LaY2Ni4Al2 (C2/m) by r2SCAN meta-GGA → occupation n_3d per Ni atom 8.9, barycentre of the filled part of the Ni 3d band referenced to the Fermi energy -1.98 eV, occupation n_3p per Al atom 2.5, barycentre of the filled part of the Al 3p band referenced to the Fermi energy -2.64 eV
rhombohedral La8P3Se4F (R-3m, rhombohedral) by r2SCAN+rVV10 → occupation n_5d per La atom 1.9, barycentre of the filled part of the La 5d band referenced to the Fermi energy -2.79 eV, occupation n_4f per La atom 0.2, barycentre of the filled part of the La 4f band referenced to the Fermi energy -2.30 eV, occupation n_3p per P atom 3.7, barycentre of the filled part of the P 3p band referenced to the Fermi energy -2.77 eV